First-principles data

1. Si7C (I-42m), neutral Si vacancy (site 2 of 3), 32-atom cell, Si-rich: hybrid DFT (HSE06) (remark: doubtful: it includes the strain energy of another functional's geometry) defect formation energy 3.91 eV